* MgZr6Bi2 (space group P-62m): DFT-r2SCAN lattice constant a 7.826 Å, lattice constant c 3.993 Å, density 7.760 g/cm³, mean distance to the nearest neighbour 2.937 Å, shortest distance between two atoms 2.769 Å